First-principles data

Q: What does r2SCAN give for Co on Cu's site in CuAl (space group C2/m) (the 2a Cu site, cell with β = 125°) (remark: not checked against measurements)?
A: The formation energy relative to that of Co's most stable site (extreme Cu-rich limit, where a native defect costs no energy) is 0.29 eV, the formation energy relative to that of Co's most stable site (extreme Al-rich limit, where a native defect costs no energy) is 0.29 eV and the formation energy relative to that of Co's most stable site (chemical potentials midway between their two extremes) is 0.29 eV.

Q: What does r2SCAN give for Co on Al's site in Al3Zr (space group I4/mmm) (the 4c Al site, D023 structure) (remark: not checked against measurements)?
A: The formation energy relative to that of Co's most stable site (extreme Al-rich limit, where a native defect costs no energy) is 0.83 eV, the formation energy relative to that of Co's most stable site (extreme Zr-rich limit, where a native defect costs no energy) is 0.00 eV and the formation energy relative to that of Co's most stable site (chemical potentials midway between their two extremes) is 0.00 eV.